Calculated properties

Ti2NbSn in Cmcm by r²SCAN => unit-cell edge length a 6.236 Å, b lattice parameter 9.730 Å, c 4.744 Å, ρ_calc 7.092 g cm⁻³, mean nearest-neighbor separation 2.778 Å, shortest nearest-neighbor distance 2.764 Å
HfTi4Al2C3 in R3m by r²SCAN => unit-cell edge length a 3.109 Å, c 49.01 Å
Cr2GaC in R-3m by GGA-PBEsol => unit-cell edge length a 2.837 Å, c 18.86 Å, ρ_calc 7.036 g cm⁻³, mean nearest-neighbor separation 2.122 Å, shortest nearest-neighbor distance 1.942 Å; vs experimental value: Cr2GaC (P63/mmc): density 6.81 g/cm³ (theoretical density from lattice parameters)
BaMgAg in Pnma by r²SCAN => unit-cell edge length a 8.125 Å, b lattice parameter 4.901 Å, c 9.279 Å
Ca2Rh4AlSi3 in C222, As_Si center (4-fold site), 1 of 9 replaced by r²SCAN => unit-cell edge length a 5.831 Å, b lattice parameter 5.828 Å, c 9.955 Å, mean dopant-site bond length (CN = 4) 2.546 Å, volumetric strain based on volume per atom 0.558 %
MgZn3S4 in Cm by r²SCAN => unit-cell edge length a 14.28 Å, b lattice parameter 3.857 Å, c 6.686 Å
Ti3Sb in I4/mcm by r²SCAN => unit-cell edge length a 10.54 Å, c 5.242 Å, ρ_calc 6.058 g cm⁻³, mean nearest-neighbor separation 2.716 Å, shortest nearest-neighbor distance 2.621 Å; vs experimental value: a = 10.465, c = 5.264 Å (D8_m)
YInO3 in P63cm by GGA-PBEsol => unit-cell edge length a 6.270 Å, c 12.22 Å; vs experimental value: a = 6.26, c = 12.249 Å (hexagonal YMnO3 type)